Crystal; Space group; System; Method; Remark; Result; experiment
elpasolite Cs2NaLuF6; -; -; PBE; -; net magnetic moment μ 0.00 Bohr magnetons per atom; -
ZrNi2Cu; Cmcm; -; r2SCAN; -; computed bandgap 0.00 eV; -
La4O4(O2)F2; Cmm2; -; r2SCAN; -; V/N 16.7 Å³ per atom; -
Cr3Te2Se2; C2/m; -; PBE; -; net magnetic moment μ 0.00 Bohr magnetons per atom; -
ThFe2Ni3; P6/mmm; -; r2SCAN; -; "mass per unit volume 9.92 g/cm3; energy above the lowest-energy combination of other phases 93 meV/atom; cohesion energy 5.04 eV per atom; N(EF) 0.72 per eV per atom"; -
Ba2FeSbO6; P3m1; -; r2SCAN; the magnetic order is undecided; net magnetic moment μ 0.17 Bohr magnetons per atom; -
CaNiO3; P-1; -; r²SCAN+U; -; mass per unit volume 4.39 g/cm3; -
uranium trioxide (UO3); Pm-3m; -; LDA; -; formation energy per atom -3.24 eV per atom; formation enthalpy = -290 kcal/mol (δ, 298 K, solution calorimetry)
CoIBr; I212121; -; r²SCAN+U; -; "largest atomic magnetic moment 2.57 μ_B; saturation magnetization 0.00 T; lowest energy among non-FM spin configurations, referenced to FM -26 meV per magnetic atom"; -
Li2ThN2; P-3m1; gap: HSE06, wavelength: 589, thickness: 500; an independent-particle absorption spectrum (r²SCAN, shifted to HSE06's gap); -; "computed absorption onset relative to the band gap 0.31 eV; spread in the absorption edge across light polarizations 0.19 eV; optical absorption coefficient α at 589 nm 0.00 per μm; theoretical maximum solar cell efficiency for a film 500 nm thick 1.0 %; refractive index n (λ = 589 nm) 2.54; birefringence Δn at 589 nm 0.272"; -
NaVO3; Pnma; -; PBE; -; formation energy per atom -2.31 eV per atom; NaVO3 (C2/c): formation enthalpy = -1151 kJ/mol (298 K)
Tl2Te5; C2/m; -; HSE06; -; computed bandgap 0.08 eV; -